DFT results

When FePt$_{4}$ (I4/m, tetragonal) is calculated with HSE, the formation enthalpy is -0.31 eV per atom.